Relaxed structures from a DFT study of atomic P adsorbed on Pt(111)

They can include metastable forms and reference structures, such as a clean host or a free molecule. Learned potentials proposed many of the starting structures, and made any amorphous part.

A slab (PPt76), relaxed in rev-vdW-DF2 with the first 38 atoms held:
77
Lattice="12.1874 0 0 -6.0937 10.5546 0 0 0 22.5" pbc="T T F"
Pt 0 0 6
Pt 4.811 0.555 6
Pt 9.622 1.111 6
Pt 2.245 1.667 6
Pt 7.056 2.222 6
Pt -0.321 2.777 6
Pt 4.49 3.333 6
Pt 9.301 3.889 6
Pt 1.924 4.444 6
Pt 6.735 5 6
Pt -0.641 5.555 6
Pt 4.169 6.111 6
Pt -3.207 6.666 6
Pt 1.604 7.222 6
Pt 6.414 7.777 6
Pt -0.962 8.333 6
Pt 3.849 8.888 6
Pt -3.528 9.444 6
Pt 1.283 9.999 6
Pt 3.207 0.37 8.283
Pt 8.018 0.926 8.283
Pt 0.641 1.481 8.283
Pt 5.452 2.037 8.283
Pt 10.263 2.592 8.283
Pt 2.886 3.148 8.283
Pt 7.697 3.703 8.283
Pt 0.321 4.259 8.283
Pt 5.132 4.814 8.283
Pt -2.245 5.37 8.283
Pt 2.566 5.925 8.283
Pt 7.377 6.481 8.283
Pt 0 7.036 8.283
Pt 4.811 7.592 8.283
Pt -2.566 8.147 8.283
Pt 2.245 8.703 8.283
Pt -5.132 9.258 8.283
Pt -0.321 9.814 8.283
Pt 4.49 10.369 8.283
Pt 1.609 0.177 10.531
Pt 6.415 0.738 10.543
Pt 11.23 1.296 10.537
Pt 3.852 1.847 10.537
Pt 8.665 2.409 10.532
Pt 1.284 2.961 10.541
Pt 6.099 3.52 10.539
Pt 3.525 4.628 10.537
Pt 5.777 6.293 10.541
Pt 3.206 7.403 10.531
Pt 5.459 9.067 10.535
Pt 2.886 10.181 10.536
Pt -1.275 4.083 10.564
Pt 8.349 5.193 10.564
Pt 0.952 5.738 10.564
Pt -1.601 6.849 10.576
Pt -4.158 7.948 10.564
Pt 0.631 8.514 10.563
Pt -1.917 9.616 10.563
Pt 4.812 0.592 12.842
Pt 9.639 1.109 12.83
Pt 2.253 1.676 12.833
Pt 7.06 2.229 12.83
Pt -0.307 2.753 12.843
Pt 4.496 3.341 12.829
Pt 9.293 3.851 12.829
Pt 1.956 4.436 12.845
Pt 6.719 4.993 12.843
Pt 4.18 6.112 12.834
Pt 1.656 7.231 12.827
Pt 6.395 7.792 12.845
Pt 3.856 8.901 12.83
Pt -3.55 9.485 12.831
Pt 1.311 10.023 12.84
Pt -6.092 10.553 12.833
Pt -0.584 5.493 12.94
Pt -3.28 6.66 12.94
Pt -0.923 8.419 12.938
P -1.592 6.859 14.439

A slab (PPt76), relaxed in rev-vdW-DF2 with the first 38 atoms held:
77
Lattice="12.1874 0 0 -6.0937 10.5546 0 0 0 22.5" pbc="T T F"
Pt 0 0 6
Pt 4.811 0.555 6
Pt 9.622 1.111 6
Pt 2.245 1.667 6
Pt 7.056 2.222 6
Pt -0.321 2.777 6
Pt 4.49 3.333 6
Pt 9.301 3.889 6
Pt 1.924 4.444 6
Pt 6.735 5 6
Pt -0.641 5.555 6
Pt 4.169 6.111 6
Pt -3.207 6.666 6
Pt 1.604 7.222 6
Pt 6.414 7.777 6
Pt -0.962 8.333 6
Pt 3.849 8.888 6
Pt -3.528 9.444 6
Pt 1.283 9.999 6
Pt 3.207 0.37 8.283
Pt 8.018 0.926 8.283
Pt 0.641 1.481 8.283
Pt 5.452 2.037 8.283
Pt 10.263 2.592 8.283
Pt 2.886 3.148 8.283
Pt 7.697 3.703 8.283
Pt 0.321 4.259 8.283
Pt 5.132 4.814 8.283
Pt -2.245 5.37 8.283
Pt 2.566 5.925 8.283
Pt 7.377 6.481 8.283
Pt 0 7.036 8.283
Pt 4.811 7.592 8.283
Pt -2.566 8.147 8.283
Pt 2.245 8.703 8.283
Pt -5.132 9.258 8.283
Pt -0.321 9.814 8.283
Pt 4.49 10.369 8.283
Pt 1.608 0.17 10.537
Pt 6.422 0.744 10.539
Pt 11.229 1.292 10.54
Pt 3.849 1.847 10.535
Pt 1.28 2.959 10.538
Pt 6.1 3.516 10.54
Pt 3.521 4.625 10.537
Pt 5.777 6.288 10.54
Pt 3.201 7.399 10.533
Pt 0.64 8.513 10.54
Pt 5.46 9.061 10.534
Pt -1.923 9.62 10.54
Pt 2.891 10.187 10.535
Pt 8.674 2.425 10.563
Pt -1.286 4.077 10.583
Pt 8.351 5.18 10.582
Pt 0.94 5.734 10.564
Pt -1.605 6.839 10.582
Pt -4.154 7.936 10.563
Pt 4.812 0.571 12.831
Pt 9.63 1.091 12.837
Pt 2.257 1.667 12.832
Pt 7.053 2.214 12.839
Pt -0.283 2.732 12.835
Pt 4.49 3.327 12.83
Pt 1.947 4.437 12.84
Pt 6.688 4.996 12.835
Pt 4.167 6.117 12.833
Pt 1.626 7.229 12.838
Pt 6.4 7.787 12.84
Pt -0.936 8.386 12.834
Pt 3.853 8.885 12.825
Pt -3.528 9.464 12.841
Pt 1.296 10.004 12.832
Pt 6.098 10.543 12.835
Pt 9.276 3.814 12.96
Pt -0.554 5.567 12.957
Pt -3.253 6.737 12.957
P -2.239 5.375 14.457
